Within WC, Mg2Au4Se3S5 (P1) is found to have a ΔH_f of -0.38 eV/atom.